Simulation summary

crystal & space group & system & theory & remark & result \\
\hline
Mg3ZnO4 & Cmmm & electrons & r2SCAN + spin-orbit coupling & - & Seebeck coefficient at 900 K (doping 1e+18 per cm³) -496 μV/K; Seebeck coefficient at 900 K (doping 1e+19 per cm³) -300 μV/K; Seebeck coefficient at 900 K (doping 1e+20 per cm³) -127 μV/K \\
Al1 In1 Se2 Te2 Zn1 & P1 & - & r2SCAN and r2SCAN+rVV10 & signs depend on the cell's orientation & electrons' part of the Pockels coefficient (r63) 3.56 pm/V; electrons' part of the Pockels coefficient (r52) 3.56 pm/V; electrons' part of the Pockels coefficient (r41) 3.47 pm/V; electrons' part of the Pockels coefficient (r11) 0.55 pm/V; electrons' part of the Pockels coefficient (r53) 0.39 pm/V; electrons' part of the Pockels coefficient (r42) -0.67 pm/V \\
ordered ZnSe₀.₈₇₅S₀.₁₂₅ & F-43m & - & r2SCAN & - & specific heat at 300 K 0.342 J/(g K) \\
Ag2 Cd1 S2 Se2 Sn1 & Fmm2 & - & r2SCAN+rVV10 and r2SCAN & signs depend on the cell's orientation & piezoelectric stress coefficient (e15) -0.29 C/m²; piezoelectric stress coefficient (e24) 0.24 C/m²; piezoelectric stress coefficient (e31) -0.26 C/m²; piezoelectric stress coefficient (e32) 0.29 C/m²; piezoelectric stress coefficient (e33) 0.00 C/m² \\
BaMg2Sb2 & I4/mmm & - & r2SCAN+rVV10 & - & mean on site force constant (Ba) 31 N/m; mean on site force constant (Mg) 76 N/m; mean on site force constant (Sb) 85 N/m \\
C2 Ca1 O6 Sr1 & Pmc2₁ & electrons in the conduction band & HSE06 + spin-orbit coupling & - & Seebeck coefficient at 600 K (doping 1e+18 per cm³) -595 μV/K; Seebeck coefficient at 600 K (doping 1e+19 per cm³) -398 μV/K; Seebeck coefficient at 600 K (doping 1e+20 per cm³) -212 μV/K; Seebeck coefficient at 600 K (doping 1e+21 per cm³) -87 μV/K \\
Bi1 Ni2 O6 Y1 & R3 & for T = 600 K & r2SCAN+U & - & cubic forces at classical thermal displacements percent of harmonic 22; four phonon percent of heat carrying phonons scattering 6; tunnelling percent of conductivity 10 \\
K1 O2 Rb1 Tl2 & Cm & for T = 300 K & r2SCAN & - & cubic forces at classical thermal displacements percent of harmonic 27; four phonon percent of heat carrying phonons scattering 7; tunnelling percent of conductivity 7 \\
AuF & P21/m & electrons & r2SCAN + spin-orbit coupling & The undoped crystal's own electrons and holes change the coefficient by 10 μV/K or more up to 10²⁰ per cm³ at 300 K, up to 10²¹ at 600 K and up to 10²¹ at 900 K, and the second set's often at heavier doping and lower temperature too. Those values, of which some even have their sign reversed, hang on the overlap, and on giving electrons and holes the same relaxation time. r2SCAN can close a real gap. HSE06 gives these bands a gap of 0.23 eV & highest power factor over relaxation time (300 K) 11 ×10¹⁰ W/(m K² s); highest power factor over relaxation time (600 K) 27 ×10¹⁰ W/(m K² s); highest power factor over relaxation time (900 K) 26 ×10¹⁰ W/(m K² s) \\
Ba2 N3 P1 & P-1 & electrons in the conduction band & r2SCAN + spin-orbit coupling & - & Seebeck coefficient at 300 K (doping 1e+18 per cm³) -528 μV/K; Seebeck coefficient at 300 K (doping 1e+19 per cm³) -333 μV/K; Seebeck coefficient at 300 K (doping 1e+20 per cm³) -162 μV/K; Seebeck coefficient at 300 K (doping 1e+21 per cm³) -52 μV/K \\
Sb4As2Se3 & C2/m & - & r2SCAN+rVV10 & - & nearest neighbours (Sb–As) 2.71 Å; nearest neighbours (Sb–Se) 2.74 Å \\
As1 Rh1 Ti1 & F-43m & - & HSE06 + spin-orbit coupling & - & undoped carriers of each sign (900 K) 2e+16 per cm³ \\
Cs3 Mn1 O3 & P-1 & for T = 300 K & r2SCAN+U & - & frequency below which heat is carried (50%) 33 cm-1; frequency below which heat is carried (90%) 317 cm-1 \\
mercury(I) tellurite & Pma2 & - & r2SCAN and r2SCAN+rVV10 & has imaginary modes & electronic permittivity 4.98; refractive index 2.23; birefringence 0.010; reflectance below the gap 0.145; electronic polarisability 15.9 Å³ per formula unit; highest polar longitudinal frequency 735 cm-1 \\
ordered ZnTe₀.₅S₀.₅ & Cm & for T = 300 K & r2SCAN & - & frequency below which heat is carried (50%) 40 cm-1; frequency below which heat is carried (90%) 66 cm-1 \\
Ru4 Ti5 Zn1 & P4/mmm & - & r2SCAN & - & phonon energy below which half of the resistivity at 77 K lies 23 meV \\
Pd(NO3)2 & P21/c & Pd 3d5/2 core level & HSE06 & - & binding energy from the valence band top 334.44 eV \\
TiCuSi & Pnma & - & r2SCAN & - & resistivity at 300 K (a) 30 μΩ cm; resistivity at 300 K (b) 60 μΩ cm; resistivity at 300 K (c) 53 μΩ cm \\
N8 Ti7 V1 & Fm-3m & - & r2SCAN & - & rms displacement along one axis at 298 K (Ti) 0.057 Å; rms displacement along one axis at 298 K (V) 0.058 Å; rms displacement along one axis at 298 K (N) 0.057 Å \\
Bi2 O5 Sr2 & P2₁/m & - & r2SCAN & - & rms displacement at 298 K (O, a) 0.118 Å; rms displacement at 298 K (O, b) 0.112 Å; rms displacement at 298 K (O, c) 0.110 Å \\
Ge1 K1 S4 Tb1 & P2₁ & for T = 600 K & r2SCAN+rVV10 & - & lattice thermal conductivity (a) 0.87 W/(m K); lattice thermal conductivity (b) 0.72 W/(m K); lattice thermal conductivity (c) 0.42 W/(m K) \\
Dy1 O2 Rb1 & R-3m & - & r2SCAN & - & isochoric specific heat at 298 K 0.312 J/(g K) \\
Ag1 B1 S2 & R3c & - & r2SCAN & - & largest Pockels coefficient 3.93 pm/V; largest n3r 47.4 pm/V; largest n3r over the permittivity along the field 6.76 pm/V \\
Hg2 Mg1 S3 & Imm2 & - & HSE06 + spin-orbit coupling & - & undoped Seebeck coefficient (900 K) -555 μV/K \\